Calculated properties

With PBEsol, we obtain for the (10-10) surface plane of Zn6Se5Te in P31m, #157 (6.0 Å film) an E_surf of 0.38 J m-2.

With MACE-MPA-0 (machine-learned potential), we obtain for the (10-10) surface of Zr3Ir2RhAl3 in P-62m (6.1 Å film) an E_surf of 1.93 J m-2.

With HSE06, we obtain for the (100) surface plane of HfNbPd in P4/nmm, #129 (6.8 Å film) (remark: doubtful: it includes the strain energy of another functional's geometry) an E_surf of 2.25 J m-2.

With optB86b-vdW, we obtain for the (11-20) surface plane of NiAuSnSb in P3m1, #156 (8.2 Å film) (remark: doubtful: it includes the strain energy of another functional's geometry) an E_surf of 1.01 J m-2.

With BEEF-vdW, we obtain for the (110) surface plane of ScNiAl4 in P2_1/m, #11 (7.6 Å film) (remark: doubtful: it includes the strain energy of another functional's geometry) an E_surf of 1.69 J m-2.

Calculations on the (100) surface plane of Ca2Ni2Ga3 in C2/m, #12 (4.5 Å film) with MACE-MPA-0 (machine-learned potential) yield an E_surf of 0.77 J m-2.

With PBEsol, we obtain for the (110) surface plane of FeCo5Al4 in P4/mmm, #123 (6.0 Å film) an E_surf of 2.47 J m-2.

Calculations on the (100) surface plane of MgPb4S4Se in C2/m, #12 (11.8 Å film) with r²SCAN+SOC (remark: doubtful: it includes the strain energy of another functional's geometry) yield an E_surf of 0.30 J m-2.